Relaxed structures from a DFT study of C on S's site next to F on S's site in MoS2 (P63/mmc); 2H polytype, at the measured lattice

They can include metastable forms, forms that only their symmetry keeps from distorting, and reference structures, such as a clean host or a free molecule. Many lattices were held, and may come from another functional. Learned potentials proposed many of the starting structures, and made any amorphous part.

A supercell with the defect (1 C, 1 F, 24 Mo and 46 S atoms, charge -1), relaxed in r2SCAN:
72
Lattice="0 10.9777 0 9.507 -5.4889 0 -3.169 0 -12.324" pbc="T T T"
S 6.28 -1.804 -10.761
S 4.744 0.823 -10.771
S -1.605 0.917 -10.799
S 1.567 0.897 -10.841
S 3.164 3.649 -10.789
S 6.317 3.638 -10.802
S 0.002 3.675 -10.803
S -1.58 6.398 -10.789
S 1.653 6.444 -10.772
S 4.696 6.436 -10.761
S -0.006 9.166 -10.842
C 3.146 -1.824 -10.096
Mo 1.597 -0.932 -9.343
Mo -0.008 1.833 -9.259
Mo 3.155 1.798 -9.255
Mo 0.017 7.337 -9.26
Mo -1.602 10.054 -9.257
Mo 6.329 -3.663 -9.239
Mo 4.69 -0.975 -9.176
Mo 6.336 1.811 -9.234
Mo -1.571 4.573 -9.233
Mo 1.588 4.575 -9.23
Mo 4.751 4.553 -9.233
Mo 3.18 7.391 -9.174
S 6.349 -1.844 -7.676
S -1.585 0.907 -7.703
S 1.587 0.853 -7.721
S 4.73 0.887 -7.677
S 0.012 3.648 -7.684
S 3.165 3.629 -7.694
S 6.343 3.642 -7.685
S -1.562 6.413 -7.695
S 1.59 6.433 -7.674
S 4.765 6.387 -7.675
S 0.049 9.164 -7.72
F 3.476 -2.014 -7.627
S 6.336 -3.653 -4.636
S 1.589 -0.911 -4.636
S 4.749 -0.908 -4.636
S 7.925 -0.907 -4.636
S 0 1.836 -4.633
S 3.169 1.835 -4.633
S 6.339 1.835 -4.633
S 1.586 4.583 -4.632
S 4.753 4.582 -4.632
S 7.923 4.581 -4.633
S 0.004 7.327 -4.632
S 3.17 7.328 -4.632
Mo 7.921 -4.566 -3.079
Mo 3.172 -1.823 -3.076
Mo 6.338 -1.822 -3.085
Mo 1.584 0.921 -3.08
Mo 4.754 0.92 -3.078
Mo 7.925 0.921 -3.079
Mo 0 3.666 -3.079
Mo 3.17 3.666 -3.078
Mo 6.339 3.666 -3.079
Mo 1.588 6.412 -3.076
Mo 4.755 6.413 -3.077
Mo 0.002 9.156 -3.08
S 6.339 -3.646 -1.524
S 1.584 -0.908 -1.525
S 4.759 -0.91 -1.523
S 7.918 -0.911 -1.525
S -0.002 1.837 -1.524
S 3.168 1.835 -1.526
S 6.339 1.834 -1.525
S 1.584 4.579 -1.524
S 4.754 4.581 -1.525
S 7.923 4.582 -1.525
S 0 7.325 -1.524
S 3.172 7.325 -1.52

A supercell with the defect (1 C, 1 F, 24 Mo and 46 S atoms, charge -1), relaxed in HSE06:
72
Lattice="0 10.9777 0 9.507 -5.4889 0 -3.169 0 -12.324" pbc="T T T"
S -1.608 0.918 -10.79
S 1.561 0.914 -10.843
S 3.161 3.649 -10.775
S 6.312 3.631 -10.789
S 0.003 3.682 -10.79
S -1.582 6.397 -10.776
S -0.024 9.159 -10.844
S 6.275 -1.804 -10.737
S 4.741 0.809 -10.748
S 4.692 6.437 -10.738
S 1.661 6.451 -10.75
C 3.136 -1.82 -10.043
Mo 1.575 -0.92 -9.37
Mo -0.008 1.836 -9.268
Mo 3.15 1.797 -9.259
Mo 0.014 7.339 -9.264
Mo -1.605 10.051 -9.267
Mo 6.334 -3.667 -9.239
Mo 4.699 -0.98 -9.152
Mo 6.333 1.806 -9.236
Mo 4.751 4.548 -9.236
Mo -1.569 4.574 -9.234
Mo 1.589 4.578 -9.232
Mo 3.188 7.382 -9.149
S 6.371 -1.851 -7.689
S -1.578 0.902 -7.726
S 1.579 0.851 -7.748
S 4.726 0.894 -7.69
S 0.014 3.646 -7.705
S 3.163 3.626 -7.714
S 6.345 3.638 -7.707
S -1.562 6.414 -7.714
S 1.582 6.43 -7.687
S 4.781 6.368 -7.688
S 0.046 9.17 -7.746
F 3.561 -2.07 -7.613
S 6.335 -3.65 -4.619
S 1.587 -0.908 -4.619
S 4.749 -0.905 -4.619
S 7.923 -0.904 -4.619
S -0.002 1.839 -4.617
S 3.167 1.838 -4.617
S 6.337 1.838 -4.617
S 1.585 4.585 -4.616
S 4.752 4.584 -4.616
S 7.921 4.584 -4.617
S 0.002 7.329 -4.616
S 3.169 7.33 -4.616
Mo 7.92 -4.563 -3.079
Mo 3.17 -1.82 -3.077
Mo 6.337 -1.819 -3.085
Mo 1.582 0.924 -3.08
Mo 4.753 0.923 -3.078
Mo 7.923 0.923 -3.079
Mo -0.001 3.669 -3.079
Mo 3.168 3.668 -3.079
Mo 6.338 3.668 -3.079
Mo 1.586 6.414 -3.076
Mo 4.754 6.415 -3.078
Mo 0 9.158 -3.08
S 6.338 -3.644 -1.541
S 1.582 -0.905 -1.542
S 4.757 -0.907 -1.54
S 7.918 -0.908 -1.542
S -0.003 1.84 -1.54
S 3.166 1.838 -1.543
S 6.338 1.837 -1.541
S 1.583 4.582 -1.54
S 4.753 4.584 -1.541
S 7.921 4.584 -1.542
S -0.001 7.328 -1.541
S 3.171 7.328 -1.538

A supercell with the defect (1 C, 1 F, 24 Mo and 46 S atoms, charge -1), relaxed in PBEsol:
72
Lattice="0 10.9777 0 9.507 -5.4889 0 -3.169 0 -12.324" pbc="T T T"
S 6.279 -1.809 -10.752
S 4.742 0.811 -10.761
S -1.603 0.909 -10.802
S 1.565 0.904 -10.846
S 3.161 3.646 -10.787
S 6.313 3.628 -10.802
S 0.004 3.675 -10.803
S -1.585 6.39 -10.787
S 1.656 6.441 -10.762
S 4.694 6.429 -10.753
S -0.018 9.154 -10.848
C 3.142 -1.829 -10.071
Mo 1.579 -0.928 -9.354
Mo -0.007 1.831 -9.266
Mo 3.152 1.795 -9.257
Mo 0.012 7.331 -9.263
Mo -1.605 10.044 -9.264
Mo 6.334 -3.673 -9.242
Mo 4.697 -0.983 -9.162
Mo 6.333 1.804 -9.235
Mo 4.752 4.545 -9.235
Mo -1.569 4.565 -9.234
Mo 1.587 4.572 -9.23
Mo 3.184 7.377 -9.159
S 6.365 -1.856 -7.678
S -1.58 0.898 -7.712
S 1.579 0.85 -7.732
S 4.729 0.89 -7.679
S 0.012 3.64 -7.69
S 3.164 3.623 -7.699
S 6.344 3.635 -7.691
S -1.563 6.407 -7.7
S 1.581 6.423 -7.676
S 4.778 6.368 -7.678
S 0.041 9.161 -7.73
F 3.541 -2.062 -7.616
S 6.335 -3.646 -4.634
S 1.586 -0.902 -4.63
S 4.749 -0.9 -4.632
S 7.924 -0.899 -4.634
S -0.001 1.843 -4.631
S 3.167 1.842 -4.63
S 6.338 1.843 -4.63
S 1.586 4.591 -4.629
S 4.752 4.589 -4.629
S 7.922 4.588 -4.63
S 0.004 7.335 -4.629
S 3.169 7.334 -4.627
Mo 7.921 -4.558 -3.08
Mo 3.17 -1.815 -3.075
Mo 6.338 -1.814 -3.086
Mo 1.583 0.929 -3.078
Mo 4.754 0.928 -3.078
Mo 7.924 0.929 -3.081
Mo -0.001 3.674 -3.08
Mo 3.169 3.673 -3.078
Mo 6.338 3.673 -3.079
Mo 1.587 6.419 -3.075
Mo 4.754 6.419 -3.078
Mo 0.001 9.163 -3.078
S 6.339 -3.64 -1.529
S 1.583 -0.9 -1.527
S 4.757 -0.902 -1.528
S 7.919 -0.902 -1.531
S -0.004 1.845 -1.527
S 3.167 1.843 -1.528
S 6.339 1.842 -1.529
S 1.583 4.586 -1.527
S 4.754 4.588 -1.528
S 7.921 4.589 -1.529
S -0.002 7.333 -1.527
S 3.172 7.333 -1.522

A supercell with the defect (1 C, 1 F, 24 Mo and 46 S atoms, charge -1), relaxed in RPBE:
72
Lattice="0 10.9777 0 9.507 -5.4889 0 -3.169 0 -12.324" pbc="T T T"
S 1.569 0.891 -10.853
S -0.003 9.161 -10.854
S 6.28 -1.808 -10.775
S 4.745 0.82 -10.786
S -1.603 0.912 -10.813
S 3.164 3.645 -10.804
S 6.319 3.635 -10.818
S 0.003 3.669 -10.819
S -1.581 6.393 -10.805
S 1.653 6.439 -10.787
S 4.695 6.432 -10.776
C 3.149 -1.83 -10.112
Mo 1.597 -0.936 -9.337
Mo -0.006 1.828 -9.261
Mo 3.157 1.796 -9.257
Mo 0.017 7.33 -9.263
Mo -1.601 10.048 -9.259
Mo 6.329 -3.667 -9.242
Mo 4.692 -0.973 -9.18
Mo 6.337 1.809 -9.238
Mo 4.752 4.55 -9.236
Mo -1.571 4.567 -9.236
Mo 1.587 4.569 -9.234
Mo 3.177 7.382 -9.177
S 6.351 -1.847 -7.667
S -1.584 0.902 -7.693
S 1.587 0.852 -7.709
S 4.733 0.89 -7.667
S 0.011 3.642 -7.674
S 3.165 3.626 -7.685
S 6.344 3.638 -7.675
S -1.562 6.408 -7.686
S 1.586 6.423 -7.664
S 4.765 6.381 -7.665
S 0.046 9.158 -7.707
F 3.454 -2.008 -7.593
S 6.336 -3.648 -4.646
S 1.59 -0.907 -4.648
S 4.75 -0.904 -4.647
S 7.924 -0.903 -4.646
S -0.001 1.84 -4.645
S 3.169 1.838 -4.645
S 6.339 1.839 -4.644
S 1.586 4.587 -4.643
S 4.754 4.586 -4.643
S 7.923 4.586 -4.645
S 0.004 7.331 -4.644
S 3.17 7.332 -4.643
Mo 7.921 -4.561 -3.077
Mo 3.172 -1.818 -3.075
Mo 6.338 -1.817 -3.082
Mo 1.584 0.925 -3.079
Mo 4.755 0.924 -3.076
Mo 7.925 0.925 -3.077
Mo 0 3.67 -3.077
Mo 3.17 3.67 -3.077
Mo 6.339 3.67 -3.078
Mo 1.588 6.416 -3.074
Mo 4.755 6.417 -3.075
Mo 0.002 9.16 -3.079
S 6.339 -3.641 -1.508
S 1.584 -0.904 -1.512
S 4.759 -0.907 -1.507
S 7.919 -0.907 -1.509
S -0.002 1.841 -1.509
S 3.168 1.839 -1.512
S 6.34 1.838 -1.511
S 1.584 4.583 -1.51
S 4.754 4.584 -1.511
S 7.923 4.585 -1.512
S 0 7.33 -1.511
S 3.172 7.33 -1.506
